r2SCAN+rVV10 predicts that the reaction Ga-O + H2 → Ga-H + H-O of one molecule with one Ga-O bond in amorphous phase of Ga$_2$O$_3$ (at one 1.78 Å bond picked for a low transition state and for a low product, with the attacked Ga bonded to 4 O, and the leaving O to 2 Ga at an angle of 140° to the bond, in the product) (remark: a learned potential made the glass; other bonds change too; reducing the cations instead may be far more favourable; the attacked bond doesn't fully break) has a Bader charge on the attacked Ga atom of 1.73 e, a partial charge (Bader) on the leaving O of -1.30 e, a net Bader charge on the reacting molecule's attacking H of -0.36 e and a net Bader charge on the transferring H of 0.63 e.